Computed values

DFT-PBEsol predicts that an As atom occupying a S lattice site (As_{S}) (site 1 of 2) in a sheet of Hf3 S5 Se1 (with 5% arsenic) has a workfunction of 6.1 eV. DFT-PBE gives a (110) slab of zinc blende mercuric selenide in F-43m (15.5 Å thick film) an electron affinity (EA) of 5.2 eV.